Calculated properties

[r2SCAN+rVV10] porous organosilica glass (SiCOH) with Me/Si = 2/3 (simulation cell: Si27C18O45H54), reaction Si-O + NH3 → Si-NH2 + H-O of one molecule with one Si-O bond, at one 1.63 Å bond picked for a low product, with the attacked Si bonded to 3 O and 1 C, and the leaving O to 2 Si at an angle of 138° to the bond, in the product (remark: the glass is a bond-switching model): Bader charge of the attacked Si = 3.12 e, Bader charge of the leaving O = -1.49 e, Bader charge of the molecule's N = -1.58 e, Bader charge of the transferred H = 0.65 e
[r2SCAN+rVV10] amorphous SiCN:H dielectric whose H atomic fraction is 39% (represented by Si36N22C28H54), reaction Si-N + H2O → Si-OH + H-N of one molecule with one Si-N bond, at one 1.79 Å bond picked for a low product, with the attacked Si bonded to 4 N, and the leaving N to 3 Si at angles of 112° and 127° to the bond, in the product (remark: the glass is a bond-switching model): Bader charge of the attacked Si = 3.15 e, Bader charge of the leaving N = -2.05 e, Bader charge of the molecule's O = -1.44 e, Bader charge of the transferred H = 0.48 e